Calculated properties

compound & space group & case & method & remark & result \\
\hline
SnZrSr2O6 & P4/mmm & - & AM05 & - & formation enthalpy -2.80 eV per atom \\
cubic double perovskite TaBa2ScO6 & - & ordering with P4/mmm symmetry, 100% of pairs unlike & r2SCAN meta-GGA & - & energy relative to the Pmm2 ordering -63.13 meV atom⁻¹ \\
Al7CoTi4 & Imm2 & -1.5% equibiaxial strain in (001) & DFT (PBE) & - & distance from Ti to its farthest first-shell neighbor 3.021 angstrom; strain perpendicular to the (001) plane 1.028 % \\
ZrHfSi2O8 & I-4m2 & +2.4% strain applied along the [100] axis & HSE06@PBE & - & calculated direct band gap 7.090 eV \\
ZnHgCdS3 & P3m1 & -2.4% equibiaxial strain in (0001) & r2SCAN meta-GGA & - & calculated band gap 0.76 eV \\
GaAlO3 & Cm & - & SevenNet-0+D3(BJ) (machine-learned potential) & - & average volume per atom 10.1 Å^3/atom \\
Sn2Ti2SSe7 & - & 2D sheet, at the lattice parameters of Zr2Sn2SSe7 & DFT (PBE) & doubtful & electron work function 5.83 eV \\
C15 Laves phase BaPd2 & Fd-3m & - & DFT-LDA & doubtful & D(E) averaged from about 0.2 eV below to about 0.2 eV above E_F 0.213 states/eV per atom \\
Mg2GeSiO6 & R3 & - & SevenNet-0 (machine-learned potential) & - & G_Hill 93.72 GPa; modulus of elasticity (Hill average) 238.8 GPa; elastic constant C11 357.4 GPa; elastic constant C12 140.2 GPa; elastic constant C13 78.88 GPa; elastic constant C33 293.9 GPa \\
V2Hf3S2Se8 & P3m1 & +2.4% strain applied along the [1-100] axis & PBE+D3(BJ) & - & magnetic moment per atom 0.15 μ_B/atom \\
AlSc3N4 & R-3m & - & DFT (PBE) & doubtful: the gap is so narrow that the bands may be inverted & electron effective mass m* 0.28 mₑ \\
Ga2In3As2Sb3 & Cm & -0.75% strain applied along the [100] axis & DFT (PBEsol) & - & distance from As to its farthest first-shell neighbor 2.640 angstrom; mean ε_trans 0.183 % \\